According to LAK on r2SCAN geometries, an O atom (bonded to 2 In, 1 Ga and 1 Zn; 3.20 Å from the defect) at interstitial H (charge -1; as a hydroxyl; nearest metals Zn at 2.5 Å, In at 2.7 Å, Ga at 2.9 Å, In at 3.0 Å and In at 3.0 Å) in a-InGaZnO$_4$ (cooling rate 270 K/ps) (remark: such values missed their lab check; a learned potential made the glass; it may ionize in a larger cell; metals trap two of the electrons, and in HSE06 such forms are almost never as stable as charge +1) has a nuclear quadrupole coupling constant C_Q of ¹⁷O of -1.73 MHz.